Calculations on a (101̄0)-oriented surface of lonsdaleite (C) (P6₃/mmc) (17.4 Å thick hydrogen-passivated film) with vdW-DF yield an electron affinity χ of 0.43 eV.
With PET-OMat-S (machine-learned potential), we obtain for Na₃AgLi₄Se₄ (P4̄3m) an average volume per atom of 22.1 Å3/atom.
Calculations on the (001) surface of Ag (Fm-3m) (10.1 Å film) with LDA (remark: doubtful: it includes the strain energy of another functional's geometry) yield a surface energy σ of 1.27 J/m^2. Experiment gives Ag (Fm-3m) a mean surface energy of 1.14 J/m².
Calculations on a thin (001)-oriented layer of CsI (approximately 8 Å thick, with Rb on the outermost Cs sites) with r²SCAN yield an E_vac − E_VBM of 5.84 eV.
With GGA-PBEsol, we obtain for the (0001) surface of Cu3Sn (P63/mmc) (4.3 Å film) a surface energy σ of 1.12 J/m^2.
With SevenNet-0 (machine-learned potential), we obtain for ordered CdAl₁.₅Ga₀.₅S₄ (C2) a speed of sound (shear waves, polycrystal) of 2.499 km s⁻¹ and an elastic Debye temperature θ_D of 289.1 K.
Calculations on a (110)-oriented surface of CuIn₄ (Ccce) (8.2 Å thick film) with GGA-PBEsol (remark: doubtful) yield an electronic DOS in a window of about ±0.2 eV centered on the Fermi energy of 0.480 states/eV per atom.
Calculations on ordered Hg₀.₅Zn₀.₅S (P3m1) with GGA-PBEsol yield an average electron effective mass of 0.06 mₑ.